Q: What does r2SCAN-D4/SMD//B3LYP-D4 give for aqueous Zr-O scission with HF₂⁻ as the etching species (ZrF₃-OZr(OH)₃ cluster for ZrO₂) (3 further explicit waters, etchant at 1 mol/L, a path on which the metal first binds the new group) (remark: this method missed its lab check; includes the metal's uptake of water; the metal may hold too few waters; forms with a further bridge, which can be much lower, were left out)?
A: The ΔG(separated reactants → reactant complex) at 25 °C is -86.5 kJ/mol, the relative Gibbs energy of TS1 (Zr-F bond forming and H transfer, 25 °C, separated reactants taken as zero) is -68.1 kJ/mol, the ΔG(INT1) at 25 °C relative to separated reactants (scissile bond intact, incoming non-water ligand coordinated to the metal) is -135.6 kJ/mol, the Gibbs free energy of TS2 (Zr–F bond formation with H transfer) relative to the separated reactants at 25 °C is -95.2 kJ/mol, the G(INT2) − G(separated reactants) at 25 °C (bond intact, new non-aqua ligand on the metal) is -161.0 kJ/mol and the Gibbs free energy change at 25 °C from the separated reactants to the third transition state (2 H transfers) is -136.3 kJ/mol.

Task: estimate the PBE0-D3(BJ)/SMD//B3LYP-D4 result for the aqueous-phase water attack that cleaves the Si-O bond of a low-k carbon-doped oxide model (the Si(CH₃)₃-OSiH₃ cluster) (3 further explicit waters, in pure water, direct path with no adduct) (remark: this method missed its lab check).
Answer: ΔG(separated reactants → reactant complex) at 25 °C 20.0 kJ/mol, transition-state free energy relative to infinitely separated reactants at 25 °C (new Si–O bond forms as old Si–O bond breaks, with 4 H transfers) 147.3 kJ/mol and Gibbs energy ΔG of the post-reactive complex relative to the reactants at infinite separation (25 °C) 26.8 kJ/mol

Q: What does LC-ωPBE-D3(BJ)/SMD//B3LYP-D4 give for the aqueous cleavage of the Si-N bond of Si(NH2)2(OH)-NHSiH3 (a cluster model of silicon nitride) by water (helped by acetic acid) (3 further explicit waters, etchant at 1 mol/L, associative path) (remark: this method missed its lab check)?
A: The ΔG(separated reactants → reactant complex) at 25 °C is 1.1 kJ/mol, the activation free energy from the separated reactants to the first transition state (Si–O bond formation) at 25 °C is 16.9 kJ/mol, the free-energy difference at 25 °C (first intermediate, an adduct, minus separated reactants) is 4.0 kJ/mol, the G_rel of intermediate 2 (adduct, 25 °C, reference: reactants at infinite separation) is -5.7 kJ/mol, the Gibbs free energy change at 25 °C from the separated reactants to the third transition state (2 H transfers) is -2.7 kJ/mol and the ΔG(INT3, adduct) vs. separated reactants at 25 °C is -45.4 kJ/mol.

Q: What does ωB97M-V/SMD//B3LYP-D4 give for the reaction in which H₂O₂ in water oxidizes the germanium–silicon bond of the SiGe model cluster Ge(SiH₃)(OH)₂-SiH₃ (1 further explicit water, etchant at 1 mol/L, multistep oxidation) (remark: this method missed its lab check)?
A: The ΔG(separated reactants → reactant complex) at 25 °C is 20.4 kJ/mol, the Gibbs free energy of the first transition state (Si-O bond formation and 2 H transfers) relative to the separated reactants at 25 °C is 90.2 kJ/mol, the IM1 Gibbs energy minus the sum of the isolated reactant Gibbs energies (bond unbroken, T = 25 °C) is 88.6 kJ/mol, the relative free energy of TS2 at 25 °C (Ge-Si cleavage, separated reactants taken as zero) is 99.0 kJ/mol, the second-intermediate free energy ΔG measured from the separate reactants at 25 °C (bond ruptured, nothing bound in its place) is 32.6 kJ/mol and the Gibbs energy of the third transition state relative to the separated reactants (Ge-O forms, O-O breaks and 2 H transfers, 25 °C) is 74.0 kJ/mol.

Task: estimate the ωB97M-V/C-PCM//B3LYP-D4 result for the aqueous reaction Si(OH)₃-N(SiH₃)₂ + HF₂⁻ (Si–N scission, SiN_x cluster model) (3 further explicit waters, etchant at 1 mol/L, associative path) (remark: this method missed its lab check).
Answer: ΔG(separated reactants → reactant complex) at 25 °C 7.4 kJ/mol, activation free energy from the separated reactants to the first transition state (Si–F bond formation) at 25 °C 53.5 kJ/mol, free-energy difference at 25 °C (first intermediate, an adduct, minus separated reactants) 22.8 kJ/mol, ΔG of TS2 vs. separated reactants (H transfer, 25 °C) 70.1 kJ/mol, G_rel of intermediate 2 (adduct, 25 °C, reference: reactants at infinite separation) 29.2 kJ/mol and ΔG(separated reactants → Si-N cleavage TS3) at 25 °C 28.6 kJ/mol

Task: estimate the LC-ωPBE-D3(BJ)/SMD//B3LYP-D4 result for Si–O bond cleavage by aqueous HF₂⁻ at Si(OH)₂-O in the Si(OH)₂O(SiH₂O)₂ ring (a cluster model of strained SiO₂) (3 further explicit waters, etchant at 1 mol/L, associative path) (remark: this method missed its lab check).
Answer: ΔG(separated reactants → reactant complex) at 25 °C 18.2 kJ/mol, activation free energy from the separated reactants to the first transition state (Si–F bond formation) at 25 °C 48.9 kJ/mol, ΔG of the adduct intermediate with respect to the separate reactants at 25 °C 33.7 kJ/mol, free energy of the second transition state (Si–O bond breaking and hydrogen transfer) with respect to the isolated reactants at 25 °C 40.8 kJ/mol and Gibbs energy ΔG of the post-reactive complex relative to the reactants at infinite separation (25 °C) 2.3 kJ/mol

Task: estimate the LC-ωPBE-D3(BJ)/SMD//B3LYP-D4 result for the Ge-O hydrolysis step in acidic wet etching of SiGe (modeled by the GeH₂(SiH₃)-OH cluster) with aqueous H₃O⁺ (3 further explicit waters, etchant at 1 mol/L, associative path) (remark: this method missed its lab check).
Answer: ΔG(separated reactants → reactant complex) at 25 °C 22.8 kJ/mol, relative Gibbs energy of TS1 (Ge-O bond forming and H transfer, 25 °C, separated reactants taken as zero) 32.7 kJ/mol, ΔG of the adduct intermediate with respect to the separate reactants at 25 °C 26.0 kJ/mol and Gibbs energy ΔG of the post-reactive complex relative to the reactants at infinite separation (25 °C) 22.4 kJ/mol

Q: What does LC-ωPBE-D3(BJ)/SMD//B3LYP-D4 give for the Si–O bond-breaking reaction with two HF in aqueous etching of SiO₂, modeled by the Si(OH)₃-OSiH₃ cluster (3 further explicit waters, etchant at 1 mol/L, its parts already together, associative path) (remark: this method missed its lab check)?
A: The ΔG(separated reactants → reactant complex) at 25 °C is 23.2 kJ/mol, the relative Gibbs energy of TS1 (Si-F bond forming and H transfer, 25 °C, separated reactants taken as zero) is 62.2 kJ/mol, the free-energy difference at 25 °C (first intermediate, an adduct, minus separated reactants) is 43.5 kJ/mol, the Gibbs energy ΔG at 25 °C of transition state 2 (3 hydrogen transfers) referenced to infinitely separated reactants is 47.4 kJ/mol, the G_rel of intermediate 2 (adduct, 25 °C, reference: reactants at infinite separation) is 44.6 kJ/mol and the Gibbs energy ΔG of the post-reactive complex relative to the reactants at infinite separation (25 °C) is 15.5 kJ/mol.

Q: What does ωB97M-V/SMD//B3LYP-D4 give for Ge–Si bond cleavage in Ge(SiH₃)(OH)₂-SiH₃ (a cluster model of SiGe) by HF in aqueous solution (3 further explicit waters, etchant at 1 mol/L, associative path) (remark: this method missed its lab check)?
A: The ΔG(separated reactants → reactant complex) at 25 °C is 15.0 kJ/mol, the free-energy difference at 25 °C (first intermediate, an adduct, minus separated reactants) is 54.1 kJ/mol, the relative free energy of TS2 at 25 °C (Ge-Si cleavage, separated reactants taken as zero) is 148.5 kJ/mol, the Gibbs free energy change at 25 °C from the separated reactants to the second intermediate, with the bond broken and a new group bonded to the central atom is 141.9 kJ/mol and the Gibbs energy ΔG of the post-reactive complex relative to the reactants at infinite separation (25 °C) is -25.0 kJ/mol.

Q: What does r2SCAN-D4/SMD//B3LYP-D4 give for aqueous Si-Ge scission with HF₂⁻ as the etching species (SiH(GeH₃)(SiH₃)-GeH₃ cluster for SiGe) (3 further explicit waters, etchant at 1 mol/L, associative path) (remark: this method missed its lab check)?
A: The ΔG(separated reactants → reactant complex) at 25 °C is 31.3 kJ/mol, the activation free energy from the separated reactants to the first transition state (Si–F bond formation) at 25 °C is 60.4 kJ/mol, the free-energy difference at 25 °C (first intermediate, an adduct, minus separated reactants) is 55.9 kJ/mol, the Gibbs free energy change at 25 °C from the separated reactants to the second intermediate, with the bond broken and a new group bonded to the central atom is 87.6 kJ/mol, the Gibbs free energy change at 25 °C from the separated reactants to the third transition state (2 H transfers) is 92.5 kJ/mol and the Gibbs energy ΔG of the post-reactive complex relative to the reactants at infinite separation (25 °C) is -20.3 kJ/mol.

Q: What does r2SCAN-D4/SMD//B3LYP-D4 give for the aqueous oxidation of the Si-Si bond of SiH3-SiH3 (a cluster model of silicon) by H2O2 with HCl (3 further explicit waters, etchant at 1 mol/L, its parts already together, one-step oxidation) (remark: this method missed its lab check)?
A: The ΔG(separated reactants → reactant complex) at 25 °C is 33.8 kJ/mol, the Gibbs energy of the transition state relative to the separated reactants (2 Si-O bonds form, Si-Si breaks, O-O breaks and H transfer, 25 °C) is 87.8 kJ/mol and the Gibbs energy ΔG of the post-reactive complex relative to the reactants at infinite separation (25 °C) is -465.8 kJ/mol.

Task: estimate the PBE0-D3(BJ)/SMD//B3LYP-D4 result for the aqueous-phase reaction of SiH₂(OSiH₃)–OSiH₃ (HSQ cluster model) with HF plus H₃O⁺ that breaks the Si–O bond (3 further explicit waters, etchant at 1 mol/L, its parts already together, associative path) (remark: this method missed its lab check).
Answer: ΔG(separated reactants → reactant complex) at 25 °C 35.2 kJ/mol, Gibbs free energy of the first transition state (Si-F bond formation and 2 H transfers) relative to the separated reactants at 25 °C 65.1 kJ/mol, free-energy difference at 25 °C (first intermediate, an adduct, minus separated reactants) 59.2 kJ/mol, G_rel of intermediate 2 (adduct, 25 °C, reference: reactants at infinite separation) 42.4 kJ/mol, G(TS3) − G(separated reactants) at 25 °C for Si–O bond breaking with 3 H transfers 62.2 kJ/mol and Gibbs energy ΔG of the post-reactive complex relative to the reactants at infinite separation (25 °C) 24.3 kJ/mol

Q: What does r2SCAN-D4/SMD//B3LYP-D4 give for the aqueous cleavage of the Si-O bond of Si(OH)2-O in the ring Si(OH)2O(SiH2O)3 (a cluster model of SiO2) by OH⁻ (3 further explicit waters, etchant at 1 mol/L, associative path) (remark: this method missed its lab check)?
A: The ΔG(separated reactants → reactant complex) at 25 °C is -26.4 kJ/mol, the relative Gibbs energy of TS1 (Si-O bond forming and H transfer, 25 °C, separated reactants taken as zero) is 38.7 kJ/mol, the ΔG of the adduct intermediate with respect to the separate reactants at 25 °C is 6.3 kJ/mol, the relative free energy of TS2 at 25 °C (Si-O cleavage, separated reactants taken as zero) is 23.8 kJ/mol and the Gibbs energy ΔG of the post-reactive complex relative to the reactants at infinite separation (25 °C) is -23.0 kJ/mol.

Task: estimate the ωB97M-V/SMD//B3LYP-D4 result for aq. HO₂⁻ oxidation of GeH₂(OH)-SiH₃ (Ge-Si bond, cluster model for SiGe) (3 further explicit waters, etchant at 1 mol/L, multistep oxidation) (remark: this method missed its lab check).
Answer: ΔG(separated reactants → reactant complex) at 25 °C 14.4 kJ/mol, relative Gibbs energy of TS1 (Si-O bond forming and H transfer, 25 °C, separated reactants taken as zero) 29.5 kJ/mol, free energy of the intermediate before bond cleavage with respect to the isolated reactants at 25 °C 10.4 kJ/mol, Gibbs energy of the second transition state relative to the separated reactants (Ge-O forms, Ge-Si breaks and O-O breaks, 25 °C) 33.6 kJ/mol and Gibbs energy ΔG of the post-reactive complex relative to the reactants at infinite separation (25 °C) -451.7 kJ/mol

Q: What does ωB97M-V/SMD//B3LYP-D4 give for the breaking of the Zr-O bond in a cluster model of ZrO₂, Zr(OH)₂F-OZr(OH)₃, by HF with H₃O⁺ participation in the aqueous phase (3 further explicit waters, etchant at 1 mol/L, its parts already together, a path on which the metal first binds the new group) (remark: this method missed its lab check; includes the metal's uptake of water; the metal may hold too few waters; forms with a further bridge, which can be much lower, were left out)?
A: The ΔG(separated reactants → reactant complex) at 25 °C is -112.2 kJ/mol, the activation free energy from the separated reactants to the first transition state (Zr–F bond formation) at 25 °C is -95.7 kJ/mol, the ΔG(INT1) at 25 °C relative to separated reactants (scissile bond intact, incoming non-water ligand coordinated to the metal) is -174.7 kJ/mol, the Gibbs energy ΔG at 25 °C of transition state 2 (2 hydrogen transfers) referenced to infinitely separated reactants is -116.6 kJ/mol, the G(INT2) − G(separated reactants) at 25 °C (bond intact, new non-aqua ligand on the metal) is -183.1 kJ/mol and the relative Gibbs energy of IM3 (bond unbroken, new non-aqua ligand on the metal center, separated reactants = 0, 25 °C) is -130.3 kJ/mol.

Q: What does PBE0-D3(BJ)/SMD//B3LYP-D4 give for Si–Si bond breaking by F⁻ attack on Si(SiH₃)₂(OH)-SiH₃ in water (cluster model for Si) (2 further explicit waters, etchant at 1 mol/L, associative path) (remark: this method missed its lab check)?
A: The ΔG(separated reactants → reactant complex) at 25 °C is -2.6 kJ/mol, the activation free energy from the separated reactants to the first transition state (Si–F bond formation) at 25 °C is 41.1 kJ/mol, the free-energy difference at 25 °C (first intermediate, an adduct, minus separated reactants) is 29.0 kJ/mol, the free energy of the Si–Si cleavage transition state TS2 at 25 °C relative to the reactants at infinite separation is 52.9 kJ/mol, the Gibbs free energy change at 25 °C from the separated reactants to the second intermediate, with the bond broken and a new group bonded to the central atom is 46.8 kJ/mol and the Gibbs energy ΔG of the post-reactive complex relative to the reactants at infinite separation (25 °C) is -46.6 kJ/mol.

Task: estimate the ωB97M-V/SMD//B3LYP-D4 result for the cleavage of the Si–Br bond in Si(SiH₃)₃–Br (a cluster model of halogen-etched silicon) by HF in aqueous solution (3 further explicit waters, etchant at 1 mol/L, associative path) (remark: this method missed its lab check).
Answer: ΔG(separated reactants → reactant complex) at 25 °C 28.4 kJ/mol, Gibbs free energy of the first transition state (Si-F bond formation and 2 H transfers) relative to the separated reactants at 25 °C 32.2 kJ/mol, ΔG of the adduct intermediate with respect to the separate reactants at 25 °C -2.8 kJ/mol and Gibbs energy ΔG of the post-reactive complex relative to the reactants at infinite separation (25 °C) -11.1 kJ/mol

Q: What does PBE0-D3(BJ)/SMD//B3LYP-D4 give for the aqueous cleavage of the Si-N bond of Si(NH2)2(OH)-NHSiH3 (a cluster model of silicon nitride) by acid hydrolysis with H3O⁺ (3 further explicit waters, etchant at 1 mol/L, associative path) (remark: this method missed its lab check)?
A: The ΔG(separated reactants → reactant complex) at 25 °C is -25.8 kJ/mol, the activation free energy from the separated reactants to the first transition state (Si–O bond formation) at 25 °C is 1.4 kJ/mol, the free-energy difference at 25 °C (first intermediate, an adduct, minus separated reactants) is -19.7 kJ/mol, the Gibbs energy ΔG at 25 °C of transition state 2 (3 hydrogen transfers) referenced to infinitely separated reactants is -8.2 kJ/mol, the G_rel of intermediate 2 (adduct, 25 °C, reference: reactants at infinite separation) is -66.5 kJ/mol and the G(TS3, Si-O forming) − G(separated reactants) at 25 °C is -13.9 kJ/mol.

Q: What does ωB97M-V/C-PCM//B3LYP-D4 give for the aqueous cleavage of the Si-O bond of Si(OH)-O at a bridgehead of the cage Si(OSiH2O)3SiH (a cluster model of SiO2) by HF2⁻ (3 further explicit waters, etchant at 1 mol/L, associative path) (remark: this method missed its lab check)?
A: The ΔG(separated reactants → reactant complex) at 25 °C is 21.3 kJ/mol, the activation free energy from the separated reactants to the first transition state (Si–F bond formation) at 25 °C is 43.1 kJ/mol, the ΔG of the adduct intermediate with respect to the separate reactants at 25 °C is 32.2 kJ/mol, the free energy of the second transition state (Si–O bond breaking and hydrogen transfer) with respect to the isolated reactants at 25 °C is 40.7 kJ/mol and the Gibbs energy ΔG of the post-reactive complex relative to the reactants at infinite separation (25 °C) is 12.4 kJ/mol.

Q: What does PBE0-D3(BJ)/SMD//B3LYP-D4 give for the hydrolytic scission of the Si–N linkage of Si(NHSiH₃)(OSiH₃)(OH)-NHSiH₃, a molecular model of silicon oxynitride, facilitated by H₃PO₄ in aqueous medium (3 further explicit waters, etchant at 1 mol/L, associative path) (remark: this method missed its lab check)?
A: The ΔG(separated reactants → reactant complex) at 25 °C is 19.1 kJ/mol, the activation free energy from the separated reactants to the first transition state (Si–O bond formation) at 25 °C is 51.5 kJ/mol, the free-energy difference at 25 °C (first intermediate, an adduct, minus separated reactants) is 36.0 kJ/mol, the G_rel of intermediate 2 (adduct, 25 °C, reference: reactants at infinite separation) is 27.0 kJ/mol, the ΔG(separated reactants → Si-N cleavage TS3) at 25 °C is 37.2 kJ/mol and the Gibbs energy ΔG of the post-reactive complex relative to the reactants at infinite separation (25 °C) is -34.3 kJ/mol.

Q: What does LC-ωPBE-D3(BJ)/SMD//B3LYP-D4 give for aqueous Y-O scission with HF₂⁻ as the etching species (YF₂(H₂O)-OY(OH)₂(H₂O) cluster for Y₂O₃) (3 further explicit waters, etchant at 1 mol/L, a path on which the metal first binds the new group) (remark: this method missed its lab check; includes the metal's uptake of water; the metal may hold too few waters; forms with a further bridge, which can be much lower, were left out)?
A: The ΔG(separated reactants → reactant complex) at 25 °C is -83.0 kJ/mol, the activation free energy from the separated reactants to the first transition state (Y–F bond formation) at 25 °C is -57.5 kJ/mol, the ΔG(INT1) at 25 °C relative to separated reactants (scissile bond intact, incoming non-water ligand coordinated to the metal) is -116.3 kJ/mol, the G_rel(TS2) at 25 °C (Y–F bond making, isolated reactants = 0) is -83.2 kJ/mol, the G(INT2) − G(separated reactants) at 25 °C (bond intact, new non-aqua ligand on the metal) is -128.1 kJ/mol and the Gibbs energy ΔG of the post-reactive complex relative to the reactants at infinite separation (25 °C) is -91.5 kJ/mol.

Task: estimate the r2SCAN-D4/SMD//B3LYP-D4 result for the aqueous cleavage of the Si-O bond of Si(SiH3)3-OH (a cluster model of silicon) by F⁻ (3 further explicit waters, etchant at 1 mol/L, associative path) (remark: this method missed its lab check).
Answer: ΔG(separated reactants → reactant complex) at 25 °C 13.4 kJ/mol, activation free energy from the separated reactants to the first transition state (Si–F bond formation) at 25 °C 45.1 kJ/mol, ΔG of the adduct intermediate with respect to the separate reactants at 25 °C 42.0 kJ/mol, ΔG‡ of TS2 (Si–O scission with 2 H transfers, 25 °C) measured from the separated reactants 72.3 kJ/mol and Gibbs energy ΔG of the post-reactive complex relative to the reactants at infinite separation (25 °C) 43.3 kJ/mol

Task: estimate the LC-ωPBE-D3(BJ)/SMD//B3LYP-D4 result for the aqueous cleavage of the B-O bond of [B(OH)F2-OSiH3]⁻ (a cluster model of borosilicate glass) by water (3 further explicit waters, in pure water, dissociative path) (remark: this method missed its lab check).
Answer: ΔG(separated reactants → reactant complex) at 25 °C 16.6 kJ/mol, ΔG(intermediate) vs. separated reactants (bond broken, site left vacant, 25 °C) 95.1 kJ/mol and Gibbs energy ΔG of the post-reactive complex relative to the reactants at infinite separation (25 °C) 27.1 kJ/mol

Task: estimate the ωB97M-V/C-PCM//B3LYP-D4 result for the aqueous cleavage of the Si-O bond of SiF2-O in the ring SiF2O(SiH2O)2 (a cluster model of strained SiO2) by water (helped by H3PO4) (3 further explicit waters, etchant at 1 mol/L, associative path) (remark: this method missed its lab check).
Answer: ΔG(separated reactants → reactant complex) at 25 °C 24.3 kJ/mol, activation free energy from the separated reactants to the first transition state (Si–O bond formation) at 25 °C 52.3 kJ/mol, free-energy difference at 25 °C (first intermediate, an adduct, minus separated reactants) 42.3 kJ/mol, G_rel of intermediate 2 (adduct, 25 °C, reference: reactants at infinite separation) 49.7 kJ/mol and Gibbs energy ΔG of the post-reactive complex relative to the reactants at infinite separation (25 °C) 11.8 kJ/mol